| Formula | System | Functional | Remark | net magnetization [μB per atom] |
|---|---|---|---|---|
| RuFeBr₆ | 2D form, +1.6% biaxial strain in its plane | DFT-HSE06 | doubtful | 0.50 |